Formula & Space group & Case & Theory & Remark & Result \\
\hline
gas-phase dissociative electron attachment e⁻ + nOctSH → CH3CH2CH2CH2CH2CH2CH2CH2S⁻ + H & - & parent molecule: 1-octanethiol & B2GP-PLYP-D3(BJ)//ωB97X-D3(BJ) & not checked against measurements & thermodynamic threshold (T = 0 K) 1.66 eV \\
atomic oxygen adsorbed as a layer on Si-terminated NiSi$_2$(111) & - & simulation cell of 1.15 nm² in the surface plane & RPBE//rev-vdW-DF2 & not checked against measurements; lies above a mixture of thinner and denser layers in rev-vdW-DF2 & mean formation energy per adsorbate at 2.6 per nm², against O$_2$(g) -2.23 eV \\
bare TiN(100) vs. a-HfO$_2$, σ(OH) = 6.7 nm⁻² & - & initial uptake of MoO2Cl2 after the inhibitor 3-hexyne (100 Pa; a layer with a one-molecule gap in each cell wherever it stays), precursor partial pressure 10 Pa & transition-state theory on optB88-vdW//r2SCAN+rVV10 (no better than guessing on published processes) & r2SCAN+rVV10 missed its lab check on sticking probabilities; first steps on ideal surfaces, not a film's selectivity; one patch of a glass that a learned potential made; this approach missed its lab check on selectivity; uptake on TiN(100) is rough & decades of uptake selectivity, TiN(100) over HfO$_2$, at 250 °C 0.0; decades of uptake selectivity, TiN(100) over HfO$_2$, at 400 °C 0.0; decades of uptake selectivity, TiN(100) over HfO$_2$, at 550 °C 0.1 \\
gas-phase dissociative ionization e⁻ + AlCpCl → AlCl⁺ + Cp + 2 e⁻ & - & - & r2SCAN-D4//ωB97X-D3(BJ) & not checked against measurements & thermodynamic threshold (T = 0 K) 10.80 eV \\
wurtzite ZnO with 41.7% Mg on the cation sublattice & - & zero pressure, one Zn$_{28}$Mg$_{20}$O$_{48}$ SQS, single-domain state & HSE06 & the same calculation in r2SCAN+rVV10 missed its lab check & piezo coefficient d33 13.3 pm/V; piezo coefficient d31 -5.9 pm/V; piezo coefficient d15 -8.7 pm/V; d$_{33}$,f of a substrate-clamped film along the c axis 7.13 pm/V \\
C* on Ir(111) & - & lowest-energy site at a coverage of 1.7 C/nm² & BEEF-vdW on rescaled rev-vdW-DF2 geometries & the same calculation in rev-vdW-DF2 missed its lab check on pure metals & adsorption energy of carbon with respect to gaseous CH$_4$ less 2 H$_2$ (negative values are exothermic) 1.56 eV \\
amorphous In-Ga-Zn oxide (In:Ga:Zn = 5:1:3) & - & Zn atom (bonded to 4 O at 1.93 to 2.04 Å) (the higher in coupling of 2 such), defect-free, quenched sample 3 & r2SCAN with semicore states & such values missed their lab check; a learned potential made the glass & zinc-67 quadrupolar coupling C_Q 21.3 MHz \\
wurtzite AlN with 16.7% Mg and 16.7% Sn on the cation sublattice & - & zero pressure, one Al$_{32}$Mg$_8$Sn$_8$N$_{48}$ SQS, single-domain state & r2SCAN & not checked against measurements & elastic constant C$_{11}$ 329 GPa; elastic constant C$_{12}$ 122 GPa; elastic constant C$_{13}$ 98 GPa; elastic constant C$_{33}$ 308 GPa; elastic constant C$_{44}$ 96 GPa \\
amorphous oxide with a metal composition of In:Ga:Zn = 3:1:2 & - & In atom (bonded to 6 O; 2.60 Å from the defect) at interstitial H (charge -1; as a hydroxyl; nearest metals Zn at 2.2 Å, In at 2.4 Å, In at 2.6 Å, In at 2.7 Å and Ga at 3.0 Å) & LAK on r2SCAN geometries & such values missed their lab check, which had only other elements; a learned potential made the glass; metals trap two of the electrons, and in HSE06 such forms are almost never as stable as charge +1 & C_Q(¹¹⁵In) -216 MHz \\
a-SiO$_2$ (4.1 Si-CH$_3$/nm²) & - & C atom (in a molecule with no bond to the surface; bonded to 3 F and C; one of 2 alike) of intact adsorbed hexafluoroacetylacetone (enol), coverage = 0.69/nm2 & r2SCAN+rVV10 & one small patch, and a learned potential made the glass; at best metastable, as a reacted form is lower & shortest C–F bond length 1.32 Å; d$_{max}$(C–F) 1.35 Å; d(C–C) 1.54 Å; height relative to the topmost heavy atom of the surface before adsorption 0.7 Å \\
first transition state for Ge–O bond cleavage in GeCl(OH)$_2$-OGeH$_3$ (GeO$_2$ cluster model) by HCl in water & - & 3 further explicit waters, etchant at 1 mol/L, its parts already together, associative path; at this point: Ge-Cl forms & ωB97M-V/SMD//B3LYP-D4 & - & Ge(central)–O(leaving) Wiberg index 0.69; IAO-derived charge of the germanium center 1.52 e; leaving-oxygen IAO charge -0.90 e; Wiberg bond index of the forming Ge–Cl bond 0.27 \\
gas-phase reaction [AlFCl2]2 → 2 AlFCl2 & - & - & ωB97M-V//PBE0-D3(BJ) & - & enthalpy of dissociation at 298 K 189.1 kJ/mol; free energy change ΔG for the reaction at 298 K, 1 bar 131 kJ/mol; free energy change ΔG for the reaction at 500 K, 1 bar 90 kJ/mol; free energy change ΔG for the reaction at 700 K, 1 bar 50 kJ/mol \\
non-crystalline Al$_2$SiO$_5$ & - & reaction Al-O + HF → Al-F + H-O of one molecule with one Al-O bond, single typical site: bond length 1.8 Å, Al under attack with 4 O neighbors, departing O with 3 Al neighbors and angles to the bond of 123° and 127° & r2SCAN+rVV10 & a learned potential made the glass; other bonds change too; the molecule falls apart with no barrier; the attacked bond doesn't fully break & ZPE correction to the reaction energy (from the gas-phase molecule and pristine glass) 0.12 eV \\
amorphous In-Ga-Zn oxide (In:Ga:Zn = 2:1:1) & - & In atom (neighbours O at 2.13, 2.20, 2.22, 2.33 and 2.34 Å; H at 1.75 Å; nearest metal Zn at 3.03 Å; 1.75 Å from the defect) at interstitial H (charge -1; as H on metal; nearest metals In at 1.8 Å, Ga at 2.6 Å, Zn at 2.7 Å, Zn at 2.7 Å and In at 2.7 Å) & HSE06 on r2SCAN geometries & such values missed their lab check, which had only other elements; a learned potential made the glass; usually not the lowest form at this charge; includes a lasting rearrangement of the glass & C_Q(¹¹⁵In) -416 MHz; asymmetry η$_Q$ of the quadrupole coupling tensor 0.57 \\
Cu$_2$O(100) with 5.6 bridging OH/nm² (model of native copper oxide) & - & MoCl5 adsorbed on a full inhibitor layer of bis(dimethylamino)dimethylsilane (bound by SiMe2(NMe2)2 + H* → SiC4H12N* + C2H7N; 1.4 per nm²), less one molecule per cell,, lateral cell area: 1.43 nm² & transition-state theory on HSE06-D3(BJ)//r2SCAN+rVV10 & not checked against measurements; its electronic state is in doubt; with estimated vibrations & Arrhenius activation energy E$_a$,des for desorption of the intact molecule, T = 400 °C 2.86 eV; log10 of the rate constant for non-dissociative desorption in s⁻¹ at 250 °C -10.7; log10 of the rate constant for non-dissociative desorption in s⁻¹ at 400 °C -4.5; log10 of the rate constant for non-dissociative desorption in s⁻¹ at 550 °C -0.6 \\
the gas-phase reaction Ti(OEt)4 + H2O → Ti(OH)(OEt)3 + EtOH & - & - & transition-state theory on r2SCAN-D4//PBE0-D3(BJ) & not checked against measurements; the saddle lies below the separated products; the barrier from the reactants' complex may be much higher & log10 of the pseudo-first-order rate coefficient (s⁻¹) at 200 °C under 100 Pa of the co-reactant 1.1; log10 of the pseudo-first-order rate coefficient (s⁻¹) at 300 °C under 100 Pa of the co-reactant 1.2; log10 of the pseudo-first-order rate coefficient (s⁻¹) at 400 °C under 100 Pa of the co-reactant 1.3 \\
perovskite cell of 4 SrTiO$_3$ units with 1 of its strontium atoms replaced by barium & - & (110) film, 0% epitaxial strain, Pm phase & DD-PBE0 on r2SCAN+rVV10 geometries & not checked against measurements; for one orientation of the dopants & calculated bandgap energy 3.46 eV \\
reaction MoH2Cp2* → MoH2(cyclo[CCHCHCHCH])(Cp)* + H* on Si-terminated tetragonal MoSi2(112) & - & - & optB88-vdW//rev-vdW-DF2 & this method puts whole depositions too far uphill & surface reaction energy ΔE, each adsorbate in its own cell -1.11 eV \\
cubic GaAs (gallium monoarsenide) & No. 216 & substitutional Sb on the As sublattice at an anti-phase boundary on (110), after a lateral shift from the ideal structure, charge state 0 & r2SCAN (VASP) & not checked against measurements; the reference site may not be converged & segregation energy at the site closest to the fault plane (negative = bound) -0.212 eV \\
wurtzite GaN with 8.33% Gd on the cation sublattice & - & (0001) thin film, +1% epitaxial strain, one Ga$_{44}$Gd$_4$N$_{48}$ SQS supercell, lowest unconstrained path found for ferroelectric switching of 48 f.u. & r2SCAN & not checked against measurements & energy barrier to polarisation reversal, ΔE$_b$ 89.8 meV per formula unit \\
CCHCHCHCO adsorbate on Co(0001) & - & - & rev-vdW-DF2 & - & minimum adsorbate–surface C–Co distance 1.84 Å; minimum adsorbate–surface O–Co distance 2.11 Å; longest C–C bond in the adsorbed species 1.45 Å; d(C–H) in the adsorbate 1.09 Å; d(C–O) in the adsorbate 1.32 Å \\
orthorhombic NiB (nickel monoboride) & No. 63 & J ⟂ [100] within the (010) surface plane, single crystal, Fuchs-Sondheimer-type diffuse surfaces with p = 0 & r2SCAN + a Boltzmann size-effect model & not checked against measurements; its bulk resistivity comes from a calculation that missed its lab check & electrical resistivity at T = 295 K for a square cross-section interconnect line with 5 nm width 27.9 μΩ·cm; electrical resistivity at T = 295 K for a square cross-section interconnect line with 10 nm width 17.7 μΩ·cm; electrical resistivity at T = 295 K for a square cross-section interconnect line with 20 nm width 12.6 μΩ·cm \\
clean W(110) & - & bis(ethylcyclopentadienyl)ruthenium adsorbed on a full inhibitor layer of butanal (bound by butanal → C4H7O* + ½ H2; 4.0 per nm²), lateral cell area: 1.48 nm² & optB88-vdW//r2SCAN+rVV10 & not checked against measurements & adsorption energy for molecular (undissociated) adsorption, negative if favourable -0.88 eV \\
reaction Pt(MeCp)(CH3)3* → Pt(cyclo[C(CH2)CHCHCHCH])(CH3)3* + H* on Si-terminated PtSi(011) (axes b < a < c) & - & - & r2SCAN+rVV10//rev-vdW-DF2 & the same calculation in rev-vdW-DF2 missed its lab check & transition-state energy relative to the adsorbed reactant 0.82 eV; E$_{TS}$ relative to the gas-phase reactant -0.44 eV \\